When B2 rhodium aluminide (Pm-3m) is calculated with HSE12s, the DOS within ~0.4 eV of EF is 0.224 states/eV per atom.
We ran HSEsol on Al8 Ni1 Ti2 (P4/mmm) (fixed Zr2NiAl8 cell) and found that its DOS within ~0.4 eV of EF is 0.374 states/eV per atom.
We ran DFT-LDA on In2 N1 O1 Sc4 Zr2 (I4/mmm) and found that its DOS within ~0.4 eV of EF is 0.642 states/eV per atom.
We ran optB86b-vdW on Cr1 Ru2 Sn1 (R-3m) and found that its DOS within ~0.4 eV of EF is 0.491 states/eV per atom and its highest spin moment of any atom is 2.326 Bohr magnetons.
We ran DFT (PBEsol) on Ag2 Ca1 (C2/m) and found that its DOS within ~0.4 eV of EF is 0.386 states/eV per atom.
We ran optB86b-vdW+U on Fe1 Mn1 Si2 Y1 (I-4m2) and found that its DOS within ~0.4 eV of EF is 0.664 states/eV per atom, its spin polarization near EF is -29.85 % and its highest spin moment of any atom is 2.081 Bohr magnetons.
We ran rVV10 on Si1 Ta1 Te1 (P4/nmm) and found that its DOS within ~0.4 eV of EF is 0.454 states/eV per atom.
We ran HISS on Al1 Ba1 Ge1 Zn2 (Fmm2) and found that its DOS within ~0.4 eV of EF is 0.235 states/eV per atom.
We ran r2SCAN+D3(BJ)-ATM+SOC on As2 Bi4 Ga1 In5 (C2) and found that its DOS within ~0.4 eV of EF is 0.090 states/eV per atom.
We ran r2SCAN meta-GGA on Al3 In1 Sc6 Zn2 (I4mm) and found that its DOS within ~0.4 eV of EF is 0.545 states/eV per atom, its highest Γ-point phonon frequency of the simulation cell is 322.5 1/cm and its mixing enthalpy with respect to P4/mmm Sc3ZnAl2 and P4/mmm Sc3ZnIn2 is 7.848 meV/atom.
When C6 Ti1 V2 Zr3 (P3m1) (fixed Ta3TiV2C6 cell) is calculated with DFT (PBEsol), the DOS within ~0.4 eV of EF is 0.332 states/eV per atom.
When Co1 Ti2 (I4/mcm) is calculated with r2SCAN+SOC, the DOS within ~0.4 eV of EF is 1.179 states/eV per atom.